* gaseous NbF4(NHtBu), name: (tert-butylamido)tetrafluoroniobium: ωB97X-D3(BJ) Hirshfeld charge on Nb 1.05 e, algebraically smallest Hirshfeld charge of an individual fluorine atom -0.27 e, maximum F partial atomic charge (Hirshfeld) -0.25 e, Hirshfeld partial charge on the NHC(CH3)3 group -0.02 e